Simulation summary

r²SCAN gives polar Pca2₁ ZrO2 with cation-site Sc and anion-site Cl fractions of 3.12% and 1.56% respectively (fully relaxed, one Zr31ScO63Cl SQS, uniform switching through the tetragonal P4_2/nmc structure) (remark: the same calculation in r2SCAN+rVV10 missed its lab check; real films switch at far lower fields) a homogeneous-switching coercive field from the path's steepest slope, forward of 9.1 MV/cm and an intrinsic E_c from the steepest slope of the path (backward) of 10.3 MV/cm.
r2SCAN ΔSCF on HSE06 geometries predicts that a Ga atom (bonded to 1 H at 1.83 Å and 4 N at 1.97 to 2.03 Å; bonded to the added H; 3.5 Å into the GaN from the interface at the Ga face (0001) of GaN) at interstitial H (charge -1; 2.9 Å into the GaN from the interface at the Ga face (0001) of GaN) in a stack of fully strained Al0.25Ga0.75N epilayer on GaN(0001) (remark: atoms' shifts narrowly missed their lab check; one small model of the interface; the alloy is an ordered stand-in) has a ΔE_B(Ga 2p) relative to the same atom in the defect-free system of -0.69 eV.
r²SCAN gives an H atom (of a hydroxyl; nearest O at 0.968 and 2.42 Å; its O has Zn at 1.94 Å (which has 4 O), Zn at 2.08 Å (4 O), Zn at 2.20 Å (4 O)) at interstitial H (charge +1; as a hydroxyl; nearest metals Zn at 2.3 Å, Zn at 2.4 Å, Zn at 2.4 Å, Zn at 2.6 Å and Ga at 3.6 Å) in amorphous Ga-Zn-O with Ga:Zn = 1:1 (remark: such values missed their lab check, which had only other elements; a learned potential made the glass) a ²H quadrupolar coupling constant (C_Q) of 0.294 MHz and a η (EFG) of 0.05.
DD-RSH-CAM predicts that interstitial As in MgZn3Se4 (P-43m) (an ordered alloy) (remark: a lower state may be missing; the guest may have taken a host atom's site; this method missed its lab check) has a charge-state transition level (+1/+3) referenced to the VBM of 0.84 eV and a charge-state transition level (+1/+3) under the CBM of 2.54 eV.